Computed values

InGaZnO4 in a low-density amorphous state at 5.53 g/cm³, O atom (bonded to 1 In and 2 Zn at 1.85 to 2.03 Å), sample 4, generated by quenching, no defect introduced | HSE06 on r2SCAN geometries (remark: such values missed their lab check; a learned potential made the glass) | ¹⁷O quadrupolar coupling constant C_Q 5.22 MHz